tribarium silicate in I4/mcm, Si-site Pt (Pt_Si), substitution level 1/4 by r2SCAN+D3(BJ)-ATM -> total magnetization of the cell 2 μ_B, highest spin magnetic moment among all atomic sites 0.665 μ_B
MnTa2W in Fm-3m, (1 1 0) surface plane, 11.1 Å thick by LDA (remark: doubtful: it includes the strain energy of another functional's geometry) -> surface energy per unit area 3.49 J/m2
Al2Cu3InY3 in Amm2 by mBEEF -> density of states N(E) averaged over approximately EF ± 0.4 eV 0.490 states/eV per atom
Pb2SrTe3 in P-3m1, (10-10) surface plane, 11.9 Å thick by PBEsol -> VBM depth below vacuum 4.69 eV
Hg2GeSiP4 in I-4 by HSE06 -> calculated maximum gap around the Fermi energy 1.440 eV, calculated energy separation between the highest filled and lowest empty states 1.440 eV
Cd3S3Te2Zn2 in I-4m2, (1 0 0) surface plane, 8.4 Å thick by PBEsol -> calculated direct band gap 1.036 eV
AuCsPRb in P21/m, P-site S (S_P), substitution level 1/8 by HSE06 -> calculated maximum gap around the Fermi energy 1.288 eV, calculated energy separation between the highest filled and lowest empty states 0.000 eV
IrTa in Pmma, Ir-site Ti (Ti_Ir) (site 1 of 2), substitution level 1/12 by LDA -> density of states N(E) averaged over approximately EF ± 0.4 eV 0.804 states/eV per atom